Computed values

compound & space group & functional & result & expt. \\
\hline
monoclinic Fe4Al13 intermetallic & C2/m & r2SCAN meta-GGA & shear modulus μ 82.3 GPa; Young's modulus E 201 GPa; Poisson's ratio ν 0.22; mass density 3.99 g/cc; hydrostatic bulk modulus 118 GPa; A^U 0.32 & Fe4Al13 (monoclinic, C2/m): density = 3.847 g/cm³ (single crystal) \\
tetragonal magnesium indium chromium oxide MgInCrO4 & P4122 & r²SCAN+U & shortest Mg–O bond length 1.99 Å; shortest Cr–O bond length 2.00 Å; shortest In–O bond length 2.16 Å & - \\
tetragonal yttrium rhodium gallium antimonide Y2Rh5Ga2Sb & P4/mbm & r2SCAN meta-GGA & N(E_F) including spin-orbit coupling 0.28 per eV per atom & - \\
orthorhombic calcium indium germanide Ca4InGe3 & Pmm2 & r2SCAN meta-GGA & single-crystal elastic constant C11 93.9 GPa; single-crystal elastic constant C12 25.1 GPa; single-crystal elastic constant C13 26.1 GPa; single-crystal elastic constant C22 90.0 GPa; single-crystal elastic constant C23 20.5 GPa; single-crystal elastic constant C33 96.0 GPa & - \\